DFT results

We ran r²SCAN on the Ta-decorated Σ9 (114)[1-10] symmetric tilt grain boundary in fcc Cu (occupying Cu lattice sites, 3.69 solutes per nm²) (remark: a lower structure may exist) and found that its shortest Ta-Ta distance is 2.53 Å, its shortest Ta-Cu distance is 2.68 Å, its Bader charge of the Ta solute is 0.84 e and its expansion normal to the boundary, relative to the clean one is 0.19 Å.